IrSe2 (C2/m), (20-1) surface by PET-MAD, on a structure that it relaxed and DFT didn't -> ΔE_ads of O* (MLFF energy, MLFF-optimised geometry) 1.38 eV, energy of adsorption of OH from a machine-learning force field (MLFF) at the MLFF-relaxed geometry -0.15 eV, oxygen adsorption energy minus OH adsorption energy, relaxed and evaluated with a machine-learning interatomic potential 1.53 eV
Pd2Pt4Si3(001) surface (C2/m) by PET-MAD, on a structure that it relaxed and DFT didn't -> ΔE_ads of O* (MLFF energy, MLFF-optimised geometry) 0.48 eV, energy of adsorption of CO from a machine-learning force field (MLFF) at the MLFF-relaxed geometry -1.00 eV, oxygen adsorption energy minus CO adsorption energy, relaxed and evaluated with a machine-learning interatomic potential 1.48 eV